First-principles data

- 4H-silicon carbide, La dopant on a C site (La_{C}), 4H, hexagonal C site, q=+2, 1 unpaired e⁻, La displaced from the lattice site: PBEsol (remark: from a small supercell, whose images affect the defect strongly; sensitive to a small gap between the defect's levels) on-site spring constant k_min of lanthanum in the most compliant direction 12.0 eV/Å², intermediate principal value of the onsite force-constant tensor Φ_ii of the lanthanum atom 14.7 eV/Å², on-site IFC of La (stiffest axis) 16.7 eV/Å²